Calculated properties

When an AbbA BccB-stacked parallel InSe bilayer (at -4% biaxial strain, sites lettered from the bottom, anions in capitals) is calculated with LDA (remark: not checked against measurements), the interlayer distance between facing atomic planes is 2.954 Å, the ΔV (top vacuum − bottom vacuum) is -21.4 mV, the rigid-layer shear mode frequency is 12.6 1/cm, the rigid-layer compressional mode frequency is 23.5 1/cm and the V<sub>top</sub> − V<sub>bottom</sub> (mean electrostatic potential at each layer's atoms) is -21.2 mV.

We ran r²SCAN+rVV10 on the polar Ab Bc configuration of parallel bilayer BN (at +1% biaxial strain, sites lettered from the bottom, anions in capitals) (remark: not checked against measurements) and found that its interlayer distance between facing atomic planes is 3.293 Å, its ΔV (top vacuum − bottom vacuum) is 121.0 mV, its rigid-layer shear mode frequency is 36.7 1/cm, its rigid-layer compressional mode frequency is 87.5 1/cm, its V<sub>top</sub> − V<sub>bottom</sub> (mean electrostatic potential at each layer's atoms) is 118.1 mV and its net number of electrons transferred per unit area from the lower layer to the upper layer is -3.14 ×10¹² cm⁻².

When an antiparallel bilayer of SnSe2 in AbC AcB stacking (under a vertical pressure of 4 GPa, sites lettered from the bottom, anions in capitals) is calculated with rev-vdW-DF2 (remark: not checked against measurements; sensitive to the choice of valence shells), the interlayer distance between facing atomic planes is 2.451 Å.

When 2L MoSe<sub>2</sub> (3R, AbA/BcB) (under a vertical pressure of 1 GPa, sites lettered from the bottom, anions in capitals) is calculated with r²SCAN+rVV10 (remark: not checked against measurements), the interlayer distance between facing atomic planes is 3.127 Å, the ΔV (top vacuum − bottom vacuum) is -62.3 mV, the rigid-layer shear mode frequency is 19.4 1/cm, the rigid-layer compressional mode frequency is 34.2 1/cm, the valence band splitting at the K point (top two bands) is 68 meV and the V<sub>top</sub> − V<sub>bottom</sub> (mean electrostatic potential at each layer's atoms) is -59.7 mV.

We ran LDA on 2L WSe<sub>2</sub> (3R, AbA/BcB) (at -2% biaxial strain, sites lettered from the bottom, anions in capitals) (remark: not checked against measurements) and found that its interlayer distance between facing atomic planes is 3.118 Å, its ΔV (top vacuum − bottom vacuum) is -56.1 mV, its rigid-layer shear mode frequency is 15.8 1/cm, its rigid-layer compressional mode frequency is 24.8 1/cm, its valence band splitting at the K point (top two bands) is 66 meV and its V<sub>top</sub> − V<sub>bottom</sub> (mean electrostatic potential at each layer's atoms) is -52.6 mV.

When a bilayer of α-In2Se3-type Ga2S3 (fourfold side down) in AbBcA BaAcB stacking (sites lettered from the bottom, anions in capitals) is calculated with optB86b-vdW (remark: not checked against measurements; sensitive to the choice of valence shells), the interlayer distance between facing atomic planes is 3.099 Å.

When a bilayer of H-MoSTe (S-Mo-Te from the bottom) on MoSe2 in AbA BcB stacking (sites lettered from the bottom, anions in capitals, strained to a common lattice) is calculated with r²SCAN+rVV10 (remark: not checked against measurements), the interlayer distance between facing atomic planes is 3.093 Å, the ΔV (top vacuum − bottom vacuum) is 1370.6 mV, the rigid-layer shear mode frequency is 18.2 1/cm, the rigid-layer compressional mode frequency is 29.9 1/cm and the net number of electrons transferred per unit area from the lower layer to the upper layer is 5.33 ×10¹² cm⁻².

When an antiparallel bilayer of GaS in AbbA CbbC stacking (sites lettered from the bottom, anions in capitals) is calculated with r²SCAN+rVV10, the interlayer distance between facing atomic planes is 3.187 Å, the rigid-layer shear mode frequency is 15.7 1/cm and the rigid-layer compressional mode frequency is 28.5 1/cm.

When a parallel bilayer of PtSe2 on HfSe2 in AbC AbC stacking (sites lettered from the bottom, anions in capitals, strained to a common lattice) is calculated with rev-vdW-DF2 (remark: not checked against measurements; sensitive to the choice of valence shells), the interlayer distance between facing atomic planes is 2.903 Å.

We ran optB86b-vdW on a parallel bilayer of SnS2 on H-MoTe2 in AbA BcA stacking (sites lettered from the bottom, anions in capitals, strained to a common lattice) (remark: not checked against measurements; sensitive to the choice of valence shells) and found that its interlayer distance between facing atomic planes is 3.119 Å.

When SnS<sub>2</sub> on GaS (antiparallel heterobilayer, AbbA BaC stacking) (sites lettered from the bottom, anions in capitals, strained to a common lattice) is calculated with LDA (remark: not checked against measurements), the interlayer distance between facing atomic planes is 2.946 Å, the ΔV (top vacuum − bottom vacuum) is -63.5 mV, the rigid-layer shear mode frequency is 18.1 1/cm and the rigid-layer compressional mode frequency is 32.6 1/cm.

We ran r²SCAN+rVV10 on a bilayer of GaSe-type Ga2SSe (Se-Ga-Ga-S from the bottom) on H-MoTe2 in AbA BccB stacking (sites lettered from the bottom, anions in capitals, strained to a common lattice) (remark: not checked against measurements) and found that its interlayer distance between facing atomic planes is 3.444 Å, its ΔV (top vacuum − bottom vacuum) is -189.0 mV, its rigid-layer shear mode frequency is 14.3 1/cm, its rigid-layer compressional mode frequency is 25.1 1/cm and its net number of electrons transferred per unit area from the lower layer to the upper layer is -0.16 ×10¹² cm⁻².

We ran optB86b-vdW on an antiparallel bilayer of CdI2-type PbCl2 on InSe in AbbA BaC stacking (sites lettered from the bottom, anions in capitals, strained to a common lattice) (remark: not checked against measurements; sensitive to the choice of valence shells) and found that its interlayer distance between facing atomic planes is 2.971 Å.

When a parallel bilayer of MoS2 in AbA BcB stacking (at -2% biaxial strain, sites lettered from the bottom, anions in capitals) is calculated with r²SCAN+rVV10 (remark: not checked against measurements), the interlayer distance between facing atomic planes is 3.138 Å, the ΔV (top vacuum − bottom vacuum) is -48.2 mV, the rigid-layer shear mode frequency is 20.6 1/cm, the rigid-layer compressional mode frequency is 35.7 1/cm, the valence band splitting at the K point (top two bands) is 52 meV and the V<sub>top</sub> − V<sub>bottom</sub> (mean electrostatic potential at each layer's atoms) is -46.7 mV.

When an antiparallel bilayer of Bi2Se3 on InSe in AbbA BaCbA stacking (sites lettered from the bottom, anions in capitals, strained to a common lattice) is calculated with rev-vdW-DF2 (remark: not checked against measurements; sensitive to the choice of valence shells), the interlayer distance between facing atomic planes is 2.981 Å.

We ran r²SCAN+rVV10 on bilayer MoSSe with the S–S interface (Se–Mo–S/S–Mo–Se) and AbA BcB stacking (sites lettered from the bottom, anions in capitals) (remark: not checked against measurements) and found that its interlayer distance between facing atomic planes is 3.063 Å, its ΔV (top vacuum − bottom vacuum) is -66.1 mV, its rigid-layer shear mode frequency is 19.2 1/cm, its rigid-layer compressional mode frequency is 32.7 1/cm, its valence band splitting at the K point (top two bands) is 68 meV and its V<sub>top</sub> − V<sub>bottom</sub> (mean electrostatic potential at each layer's atoms) is -64.8 mV.

We ran r²SCAN+rVV10 on an antiparallel bilayer of WS2 on MoS2 in AbA BaB stacking (sites lettered from the bottom, anions in capitals, strained to a common lattice) (remark: not checked against measurements) and found that its interlayer distance between facing atomic planes is 3.130 Å, its ΔV (top vacuum − bottom vacuum) is 30.9 mV, its rigid-layer shear mode frequency is 19.3 1/cm, its rigid-layer compressional mode frequency is 34.2 1/cm and its net number of electrons transferred per unit area from the lower layer to the upper layer is -0.92 ×10¹² cm⁻².

We ran optB86b-vdW on a parallel bilayer of MoSe2 on WSe2 in AbA BcB stacking (sites lettered from the bottom, anions in capitals, strained to a common lattice) (remark: not checked against measurements; sensitive to the choice of valence shells) and found that its interlayer distance between facing atomic planes is 3.180 Å.

When bilayer HfS<sub>2</sub> (antiparallel, AbC AcB stacking) (sites lettered from the bottom, anions in capitals) is calculated with rev-vdW-DF2 (remark: not checked against measurements; sensitive to the choice of valence shells), the interlayer distance between facing atomic planes is 3.020 Å.

When a bilayer of α-In2Se3 (fourfold side up) on α-In2Se3 (fourfold side down) in AbBcA BaCcB stacking (under a vertical pressure of 4 GPa, sites lettered from the bottom, anions in capitals) is calculated with rev-vdW-DF2 (remark: not checked against measurements; a layer's own planes slip at some shifts, so it may keep its form only by symmetry; sensitive to the choice of valence shells), the interlayer distance between facing atomic planes is 2.486 Å.

We ran LDA on a bilayer of WSSe (S-W-Se from the bottom) on WSSe (Se-W-S from the bottom) in AbA BaB stacking (sites lettered from the bottom, anions in capitals) (remark: not checked against measurements) and found that its interlayer distance between facing atomic planes is 2.938 Å, its rigid-layer shear mode frequency is 17.4 1/cm and its rigid-layer compressional mode frequency is 29.8 1/cm.

We ran LDA on an antiparallel bilayer of SnS2 in AbC AcB stacking (under a vertical pressure of 2 GPa, sites lettered from the bottom, anions in capitals) (remark: not checked against measurements) and found that its interlayer distance between facing atomic planes is 2.539 Å, its ΔV (top vacuum − bottom vacuum) is 52.2 mV, its rigid-layer shear mode frequency is 31.3 1/cm, its rigid-layer compressional mode frequency is 49.0 1/cm and its V<sub>top</sub> − V<sub>bottom</sub> (mean electrostatic potential at each layer's atoms) is 52.7 mV.

We ran r²SCAN+rVV10 on bilayer ZrSe<sub>2</sub> (antiparallel, AbC AcB stacking) (under a vertical pressure of 1 GPa, sites lettered from the bottom, anions in capitals) (remark: not checked against measurements) and found that its interlayer distance between facing atomic planes is 3.025 Å, its ΔV (top vacuum − bottom vacuum) is 73.6 mV, its rigid-layer shear mode frequency is 16.0 1/cm, its rigid-layer compressional mode frequency is 37.9 1/cm, its V<sub>top</sub> − V<sub>bottom</sub> (mean electrostatic potential at each layer's atoms) is 60.8 mV and its net number of electrons transferred per unit area from the lower layer to the upper layer is -1.76 ×10¹² cm⁻².

We ran optB86b-vdW on a parallel bilayer of GaSe in AbbA BccB stacking (sites lettered from the bottom, anions in capitals) (remark: not checked against measurements; sensitive to the choice of valence shells) and found that its interlayer distance between facing atomic planes is 3.210 Å.